First-principles data

r2SCAN+rVV10 run on Y6NiTe5 [C2/m] finished: resistivity times mean free path along worst axis = 91.6 ×10⁻¹⁶ Ω m²
DFT-r2SCAN run on Sc₂MnGa₈ [P4/mmm] finished: resistivity times mean free path along worst axis = 29.9 ×10⁻¹⁶ Ω m²
DFT-r2SCAN run on Mg₆Sn₂Si [Immm] finished: electron effective mass = 0.25 electron masses
DFT-r2SCAN run on AgNiS₂ [R3̄m] finished: log moment slope with log volume = 0.88, hydrostatic bulk modulus = 78.4 GPa